Computed values

* L12 Ni3Co (Pm-3m), +2.4% biaxial strain in the (001) plane, other dimensions held: HSE06 hybrid DFT (remark: doubtful: the cells may be in different spin or electronic states, so their differences needn't come from the stated change) density of states within about 0.2 eV of the Fermi level 0.315 states/eV per atom, spin polarisation near the Fermi level -39.31 %, largest spin moment on one atom 2.351 μB, energy relative to the unstrained cell 60.93 meV/atom, mean in-plane stress, positive in tension 4.642 GPa [experiment: unstrained Ni3Co (Fm-3m): ordered moment 1.9 μB (for Co, neutron diffraction)]
* Ti₂S (P3̄m1), on the lattice of Hf2S: DFT-LDA density of states within about 0.2 eV of the Fermi level 0.707 states/eV per atom, mean Fermi velocity 1.964 10⁵ m/s
* Hf₂VSi₂Ge (Cmmm): N12 density of states within about 0.2 eV of the Fermi level 0.745 states/eV per atom
* L12 HfIr₃, +2.25% shear strain between [001] and [110]: DFT-LDA density of states within about 0.2 eV of the Fermi level 0.718 states/eV per atom, mean Fermi velocity 4.960 10⁵ m/s